| formula | space group | method | computed direct band gap [eV] | density ρ [g cm⁻³] | energy relative to competing phases [meV per atom] | measured |
|---|---|---|---|---|---|---|
| 9R-SiC | R3m | HSE | 4.45 | 3.24 | -52 | SiC (3C, F-43m): smallest direct gap = 6.0 eV (298 K); SiC (6H, P63mc): density = 3.21 g/cm³ |